DFT results

compound; space group; case; functional; result
Pd₆Cu₂B; Fm3̄m; +1% equibiaxial strain in (001); MACE-MPA-0 (machine-learned potential); V/N 14.2 Å3/atom
SrPbBi₂; P4/mmm; -; PET-OMAD-S (machine-learned potential); "C44 21.51 GPa; ν (Hill average) 0.337; longitudinal sound velocity vl (polycrystalline) 2.546 km/s; transverse acoustic velocity vT in polycrystalline form 1.262 km/s; ΘD (elastic) 134.4 K"